{"formula": "Ag2GeTe2Se", "sg": "Cmc21", "xc": "HSE06", "heat of formation [eV per atom]": -0.18}
{"formula": "InGaPSb", "sg": "P21/m", "xc": "HSE06", "heat of formation [eV per atom]": 0.00}
{"formula": "CsInCl2", "sg": "C2/c", "xc": "PBEsol", "heat of formation [eV per atom]": -1.41}
{"formula": "TaPtAl", "sg": "F-43m", "xc": "PET-OMat-S (machine-learned potential)", "heat of formation [eV per atom]": -0.69}